Calculated properties

An O atom (bonded to 3 In and 1 Ga at 1.94 to 2.44 Å) in amorphous indium gallium oxide with an atomic In:Ga ratio of 1:1 (quenched structure 2, no defects) was studied in r²SCAN with semicore states (remark: such values missed their lab check; a learned potential made the glass), where its quadrupole coupling C_Q of ¹⁷O equals 3.60 MHz. A C atom (in C4H10Al; bonded to 3 H and C; one of 2 alike) of reacted AlEt3 (split into C4H10Al (on O) and C2H5 (on Si)) on dried amorphous SiO$_{2}$ surface with strained, exposed Si and a free OH density of 1.4 nm⁻² (coverage = 0.69/nm2) was studied in PBEsol ΔSCF on r²SCAN+rVV10 geometries (remark: not checked against measurements; one small patch, and a learned potential made the glass; the surface is metastable, as it has a lower form; other products may be lower), where its core-level C 1s binding-energy shift (relative to C bonded to 3 H and C in gaseous AlEt3) equals -0.29 eV. Ir on a lattice site (IrC) in diamond (carbon) (BTE-RTA, T = 300 K, q = +1, n$_{def}$ = 1e20 cm⁻³, carrier-phonon scattering not included) was studied in PBEsol (partly with r²SCAN force constants) + T-matrix and Boltzmann transport (remark: the same calculation in r2SCAN missed its lab check on dopants that give free carriers; from a small supercell, whose images affect the defect strongly), where its phonon frequency (below which 50% of the heat is carried) equals 14 THz and its phonon mean free path (below which 50% of the heat is carried) equals 140 nm. Within PBE0-D3(BJ)/SMD//B3LYP-D4, hydrolysis of the Si–Si bond in the SiGe cluster model SiH$_{2}$(OH)-Si(GeH$_{3}$)$_{3}$ in aqueous solution (direct mechanism in pure water, no adduct, 3 extra explicit H2O) (remark: this method missed its lab check) is found to have a Gibbs energy barrier at 25 °C (largest rise from the reactants or any minimum reached first) of 83.0 kJ/mol and a log10 of the Eyring rate per bond in s⁻¹ (25 °C, in pure water) of -1.7. the reaction CHOH* → HCO* + H* on Ir(211) was studied in rev-vdW-DF2, where its O-H distance in the transition state (breaking bond) equals 1.43 Å, its magnitude of the transition state's imaginary frequency (rigid slab) equals 940 cm-1, its net Bader charge on the adsorbate in the transition state equals -0.01 e and its zero-point correction to the forward barrier equals -0.18 eV. Within r²SCAN+rVV10//rev-vdW-DF2, the surface dissociation step AlClI$_{2}$* + * → AlI$_{2}$* + Cl* on Al/Ir-terminated IrAl(110) (remark: the same calculation in rev-vdW-DF2 missed its lab check; further bonds break past the saddle) is found to have an activation barrier from the adsorbed reactant of 0.85 eV and an energy of the transition state relative to the gas-phase reactant of -2.70 eV. an isolated neutral Li–Li atom pair (lowest state found, referenced to the free atoms) was studied in scalar-relativistic ωB97M-V (remark: not checked against measurements), where its interaction energy (1.2 Å apart) equals 3.766 eV, its interaction energy (1.3 Å apart) equals 2.904 eV, its interaction energy (1.4 Å apart) equals 2.175 eV, its interaction energy (1.5 Å apart) equals 1.544 eV, its interaction energy (1.6 Å apart) equals 0.998 eV and its interaction energy (1.8 Å apart) equals 0.148 eV. V_Ru–V_Al complex in cubic Ru-Al compound RuAl in Pm-3m was studied in RPBE (remark: the same calculation in r2SCAN missed its lab check on diffusion in compounds; its lowest form is 2 × Ru vacancy plus Ru on Al's site; a lower path may exist; uses lower magnetic states in which it wasn't relaxed), where its migration barrier equals 2.12 eV, its activation energy of diffusion, formation plus migration (stoichiometric crystal at 300 °C) equals 5.59 eV, its migration barrier counted from the lowest metastable state on its path equals 1.97 eV and its saddle-point energy relative to the unreconstructed defect equals 1.37 eV. the gas-phase reaction InH2(vinyl) → InH3 + C2H2 was studied in transition-state theory on ωB97M(2)//PBE0-D3(BJ) (remark: not checked against measurements), where its log10 of the high-pressure rate constant in s⁻¹ (200 °C) equals -10.6, its log10 of the high-pressure rate constant in s⁻¹ (300 °C) equals -6.4 and its log10 of the high-pressure rate constant in s⁻¹ (400 °C) equals -3.4. Within optB88-vdW//rev-vdW-DF2, the bond scission step CF3C(O)CHC(CF3)O* → CF$_{3}$C(O)CC(CF$_{3}$)O* + H* on Cu(111) (hfac: hexafluoroacetylacetonate) (remark: not checked against measurements) is found to have a reaction energy (each species adsorbed separately) of 0.46 eV. The band of the antisymmetric Si-N stretch of NH bonded to two Si (mixed with the bend of NH bonded to two Si; motion of the slab's own bonds; 9 modes per cell) on β-Si3N4(0001) with 6.0 Cl and 6.0 NH per nm² (1.5 nm² surface cell) was studied in DFT (PBEsol) (remark: not checked against measurements), where its infrared intensity (per cell, field normal to the surface) equals 8.6 km/mol. a freestanding (011)-oriented monoclinic HfO$_{2}$ (P21/c) thin film with a thickness of 8 cation layers (NH groups replacing surface oxygen one for one, 3 per 37 Å² on each face) was studied in HSE06 on r²SCAN+rVV10 geometries (remark: not checked against measurements), where its surface energy (mean of both faces, relative to the crystal and free NH3 and H2O at 0 K) equals 2.7 J/m², its energy relative to the bulk monoclinic (P21/c) phase and free NH3 and H2O at 0 K equals 795.8 meV per cation and its energy change from the bare film (per O replaced by NH, taking up NH3 and giving off H2O, negative if favorable) equals 0.874 eV.